Computed values

Zn2SnGeN4 (space group I-4), temperature: 300 / r2SCAN / max. principal κL (300 K, BTE, r2SCAN) 47.70 W/(m·K) / κL (avg., isotopically pure, 300 K, r2SCAN-BTE) 50.68 W/(m·K) / four-phonon scattering rate of heat-carrying phonons normalized to their total rate at 300 K (Boltzmann equation, r2SCAN functional) 3.7 % / phonon mean free path at 50% cumulative lattice thermal conductivity at 300 K (BTE, r2SCAN) 281.7 nm / lattice thermal conductivity along the a axis at 300 K from the Boltzmann transport equation with r2SCAN 46.29 W/(m·K) / lattice contribution to the thermal conductivity along b at 300 K (Boltzmann transport, r2SCAN meta-GGA) 46.29 W/(m·K)
Al5P3Se3 (space group Cm), temperature: 300, grain: 20 / r2SCAN / max. principal κL (300 K, BTE, r2SCAN) 18.94 W/(m·K) / κL (avg., isotopically pure, 300 K, r2SCAN-BTE) 18.16 W/(m·K) / four-phonon scattering rate of heat-carrying phonons normalized to their total rate at 300 K (Boltzmann equation, r2SCAN functional) 5.1 % / phonon mean free path at 50% cumulative lattice thermal conductivity at 300 K (BTE, r2SCAN) 229.5 nm / lattice thermal conductivity along the a axis at 300 K from the Boltzmann transport equation with r2SCAN 18.78 W/(m·K) / lattice contribution to the thermal conductivity along b at 300 K (Boltzmann transport, r2SCAN meta-GGA) 15.73 W/(m·K)